At the r²SCAN level, Ba3In2Sn2 intermetallic [Immm] shows a field gradient Vzz (In) of -3.76 ×10²¹ V/m², a field gradient's asymmetry (In) of 0.12, a quadrupole coupling size (In) of 70.1 MHz, a highest NQR line (In) of 11.7 MHz, a field gradient Vzz (Sn) of -10.4 ×10²¹ V/m² and a field gradient's asymmetry (Sn) of 0.60.
At the r2SCAN+U level, CuCrV4O12 [C2] shows a bulk modulus of 74 GPa.